DFT results

In2O3(111) (bixbyite, clean surface), surface In atom (bonded to 4 O, and to O of the adsorbate; 0.9 Å below the adsorbate-free surface's top heavy atom) beside adsorbed atomic O, coverage 0.56 per nm²
functional: PBEsol ΔSCF on r²SCAN+rVV10 geometries
remark: a bond of the surface opens
In 3d5/2 chemical shift referenced to the substrate's own In 3d5/2 line: -0.22 eV

pristine InP(110), surface In atom (bonded to 3 P, and to N of the adsorbate; 0.4 Å below the adsorbate-free surface's top heavy atom; one of 2 alike) beside intact adsorbed Hf(NMe2)4, coverage 0.68 per nm²
functional: r²SCAN ΔSCF on r²SCAN+rVV10 geometries
remark: its lab check passed, but had no case like this
In 3d5/2 chemical shift referenced to the substrate's own In 3d5/2 line: -0.07 eV
initial-state part of BE(In 3d5/2) − BE(substrate In 3d5/2): -0.24 eV
final-state relaxation term in BE(In 3d5/2) − BE(substrate In 3d5/2): 0.17 eV

a-InGaZnO4 functionalized with OH at 6.9 groups/nm², surface In atom (bonded to 4 O; 4.3 Å below the adsorbate-free surface's top heavy atom) beside the adsorbed product of the step O-H* + O-AlMe(OiPr)* → (O)2Al(OiPr)* + CH4 (earlier: AlMe2(OiPr) monomer binds at O-H and loses Me as CH4), coverage 0.86 per nm²
functional: HSE06 ΔSCF on r²SCAN+rVV10 geometries
remark: its lab check passed, but had no case like this; one small patch, and a learned potential made the glass; the surface is metastable, as it has a lower form; the product may have lower forms
In 3d5/2 chemical shift referenced to the substrate's own In 3d5/2 line: -0.08 eV